{"compound": "trigonal Bi1 O8 Rb3 V2", "space_group": "P-3m1, #164", "method": "r2SCAN meta-GGA", "energy spacing of the two uppermost valence bands [eV]": 0.12}
{"compound": "CaSn3Se4", "space_group": "Pm", "method": "r²SCAN+rVV10", "energy spacing of the two uppermost valence bands [eV]": 0.18}
{"compound": "K2BaZn2O4", "space_group": "C2/m", "method": "r2SCAN meta-GGA", "energy spacing of the two uppermost valence bands [eV]": 0.04}
{"compound": "monoclinic Br8 Sn2 Zr1", "space_group": "C2/m, #12", "method": "r²SCAN+rVV10", "energy spacing of the two uppermost valence bands [eV]": 0.11}